DFT results

Formula	Space group	System	Method	Remark	Result
HfVCr2N2 (hafnium vanadium chromium nitride)	Amm2	on the lattice of HfVMo2N2	DFT-PBEsol	-	mean distance to the nearest neighbour 2.019 Å; mean distance from the Cr site to its 3 nearest neighbours 2.078 Å
intermetallic Ce4Pt3Au	Pmm2	on the lattice of La4Pt3Au	DFT-PBEsol	-	mean distance to the nearest neighbour 2.971 Å; mean distance from the Ce site to its 7 nearest neighbours 3.090 Å
ordered SrCuSi0.5Ge2.5	Amm2	on the lattice of Sr2Pd2SiGe5	DFT-r2SCAN	-	mean distance to the nearest neighbour 2.653 Å; mean distance from the Cu site to its 5 nearest neighbours 2.513 Å
Pb2FeNbO6 (lead iron niobium oxide)	Fm-3m	+2.4% uniaxial strain along [110], other dimensions held	DFT-HSE06	not the ground state	mean distance to the nearest neighbour 2.152 Å; shortest distance from Fe to its first shell of neighbours 2.012 Å; longest distance from Fe to its first shell of neighbours 2.048 Å
intermetallic LiMgIr4Sn4	Pmm2	+1.5% biaxial strain in the (001) plane, other dimensions held	DFT-r2SCAN	-	mean distance to the nearest neighbour 2.694 Å; shortest distance from Mg to its first shell of neighbours 2.771 Å; longest distance from Mg to its first shell of neighbours 3.265 Å
LiAlSiGeO6	P2	+1% biaxial strain in the (010) plane, other dimensions held	DFT-HSE06	-	mean distance to the nearest neighbour 1.705 Å; shortest distance from Li to its first shell of neighbours 1.989 Å; longest distance from Li to its first shell of neighbours 2.041 Å
Bi2O2Te	I4/mmm	+2.4% biaxial strain in the (100) plane, other dimensions held	DFT-r2SCAN	-	mean distance to the nearest neighbour 2.584 Å; shortest distance from O to its first shell of neighbours 2.352 Å; longest distance from O to its first shell of neighbours 2.377 Å
intermetallic Ir3Au5	P4/mmm	on the lattice of Ir3Rh5	DFT-r2SCAN	-	mean distance to the nearest neighbour 2.688 Å; mean distance from the Au site to its 12 nearest neighbours 2.709 Å
YPd	Cmcm	on the lattice of YCu	DFT-PBEsol	-	mean distance to the nearest neighbour 2.806 Å; mean distance from the Pd site to its 9 nearest neighbours 2.891 Å
CeSeF	P63/mmc	on the lattice of CeSF	DFT-PBEsol	-	mean distance to the nearest neighbour 2.561 Å; mean distance from the Se site to its 12 nearest neighbours 3.006 Å
wurtzite GaP	-	+1.5% shear strain between [1-100] and [0001]	DFT-HSE06	-	mean distance to the nearest neighbour 2.358 Å; shortest distance from Ga to its first shell of neighbours 2.357 Å; longest distance from Ga to its first shell of neighbours 2.372 Å
ordered Hf0.5Ti0.5CrN	Pm	+0.75% shear strain between [100] and [010]	DFT-PBEsol	-	mean distance to the nearest neighbour 1.998 Å; shortest distance from Cr to its first shell of neighbours 1.942 Å; longest distance from Cr to its first shell of neighbours 1.977 Å